Computed values

zinc-blende SiGe in F-43m, -1% uniaxial strain along [001] / PBEsol / electron effective mass 0.27 m_e
PdCrSe4 in P2/m, spins alternating (001) planes / rev-vdW-DF2 / density 6.523 g/cm³ / mean distance to the nearest neighbour 2.492 Å